{"compound": "copper (Cu)", "space_group": "No. 225", "system": "solute Mo on the (111) surface, unreconstructed stepped (332) slab, type-B close-packed step edge with a triangular microfacet, terraces 11.7 Å across, terrace-adsorbed Mo, 7.6 Å of step per adatom", "method": "GGA-PBEsol", "vertical distance above the unrelaxed terrace plane [angstrom]": 1.90, "shortest molybdenum-copper distance [angstrom]": 2.44}
{"compound": "ruthenium metal (Ru)", "space_group": "No. 194", "system": "solute In on the (0001) surface, (011̄9) vicinal slab, no reconstruction, alternating A/B steps, avg. terrace width 10.5 Å, step type: B (close-packed, triangular microfacet), coverage: 1 In per 8.1 Å of step, adatom site: terrace hcp", "method": "GGA-PBEsol", "vertical distance above the unrelaxed terrace plane [angstrom]": 2.19, "shortest indium-ruthenium distance [angstrom]": 2.75}